First-principles data

formula	space group	system	functional	remark	isotropic ²⁷Al HFCC [MHz]	²⁷Al anisotropic hyperfine constant b (A∥ = a + 2b) [MHz]
α-Al2O3	R-3c	C on Al's site next to Y on Al's site, charge +2, spin 1/2, about C1 symmetry, nucleus: Al with 6 O at 1.82 to 2.00 Å, 1.82 Å from the atom with the most spin	r2SCAN on HSE06 geometries	the isotropic part lacks core polarization	-25.1	1.42
wurtzite AlN	P63mc	Hf on Al's site next to a vacancy of N, charge +1, spin 1/2, about Cs symmetry, nucleus: Al with 4 N at 1.87 to 1.90 Å, 3.28 Å from the atom with the most spin, mean of 2 alike	r2SCAN on HSE06 geometries	the isotropic part lacks core polarization	10.3	0.89